compound  symmetry  theory  result
Eu3Au2Zn2Sb4  P-3m1  r²SCAN+rVV10  density 8.45 g/cm3; decomposition energy (negative if stable) 7 meV per atom; crystal binding energy relative to isolated atoms 3.47 eV per atom; D(EF) 0.17 per eV per atom
AgGa2S3I  Cm  r²SCAN+rVV10  density 4.62 g/cm3; decomposition energy (negative if stable) 24 meV per atom; crystal binding energy relative to isolated atoms 3.48 eV per atom
EuNiPt  P63/mmc  GGA-PBE  density 10.84 g/cm3; decomposition energy (negative if stable) 57 meV per atom; crystal binding energy relative to isolated atoms 4.67 eV per atom; D(EF) 1.87 per eV per atom
FeZn3  P63/mmc  r2SCAN meta-GGA  density 7.93 g/cm3; crystal binding energy relative to isolated atoms 2.24 eV per atom; D(EF) 0.339 per eV per atom